{"formula": "α-quartz SiO2", "sg": "P3221", "case": "Ge on Si's site next to Sn on Si's site, net spin 0 μB at charge 0 and 1 μB at charge -1", "xc": "hybrid DFT (HSE06)", "remark": "the same atoms are lower as another defect; one vibration describes it poorly; such values missed their lab check", "HR factor, q = 0, starting at the q = -1 geometry": 83, "energy of the effective phonon mode at charge 0, 1D configuration coordinate for the 0/-1 transition [meV]": 21, "HR factor, q = -1, starting at the q = 0 geometry": 47, "energy of the effective phonon mode at charge -1, 1D configuration coordinate for the 0/-1 transition [meV]": 26, "photoluminescence linewidth at 0 K for recombination of a valence-band hole with the defect in charge state -1 [eV]": 0.64}